First-principles data

[PBEsol on HSE06 geometries] Si₀.₇₅Ge₀.₂₅(001)/SiO₂ heterostructure with the Si₀.₇₅Ge₀.₂₅ epitaxially strained to Si, Si vacancy (charge 0; 8.9 Å into the Si0.75Ge0.25 from the interface; nearest its centre are Ge at 2.0 Å, Si at 2.0 Å and Si at 2.0 Å) in a stack (remark: atoms' shifts narrowly missed their lab check; one small model of the interface; the alloy is an ordered stand-in): defect-induced Ge 2p BE shift in the initial-state approximation (one atom, 2.0 Å from the defect center) = 0.22 eV, initial-state Si 2p BE shift due to the defect for the atom with the lower of 2 distinct values 2.0 Å from its center = 0.34 eV, defect-induced Si 2p XPS binding energy shift in the initial-state approximation for the one atom of the higher-valued of 2 types located 2.0 Å from the center of the defect = 0.54 eV, defect-induced Si 2p BE shift in the initial-state approximation (one atom, 2.1 Å from the defect center) = 0.27 eV, defect-induced Ge 2p BE shift in the initial-state approximation (one atom, 3.5 Å from the defect center) = 0.09 eV, defect-induced initial-state Ge 2p binding-energy shift averaged over 2 atoms 3.6 Å from the defect center (lower-valued of 2 site types at that distance) = 0.02 eV
[PBEsol on HSE06 geometries] SiO₂ film on a relaxed Si₀.₂₅Ge₀.₇₅(001) substrate, Ge dangling bond (backed by two Ge and one Si) (charge 0; spin moment 1 μB; 0.5 Å into the Si0.25Ge0.75 from the interface; nearest its centre are Ge at 0.0 Å, Si at 2.5 Å and Ge at 2.5 Å) in a stack (remark: atoms' shifts narrowly missed their lab check; one small model of the interface; the alloy is an ordered stand-in): defect-induced Ge 2p BE shift in the initial-state approximation (one atom, 3.8 Å from the defect center) = 0.01 eV, defect-induced Ge 2p BE shift in the initial-state approximation (one atom, 3.9 Å from the defect center) = 0.01 eV, defect-induced O 1s BE shift in the initial-state approximation (one atom, 3.9 Å from the defect center) = -0.02 eV, defect-induced O 1s BE shift in the initial-state approximation (one atom, 4.0 Å from the defect center) = -0.01 eV, defect-induced Si 2p BE shift in the initial-state approximation (one atom, 4.0 Å from the defect center) = 0.00 eV, defect-induced Si 2p BE shift in the initial-state approximation (one atom, 4.1 Å from the defect center) = -0.01 eV